## Na2Nb3S6Te (P-62m)
PBEsol results
crystallographic density D_x: 4.401 g/cc
mean nearest-neighbor separation: 2.521 Å
a-axis lattice constant: 5.748 Å
c-axis lattice parameter: 8.502 Å
average of the 2 shortest interatomic distances from the Na site: 2.704 Å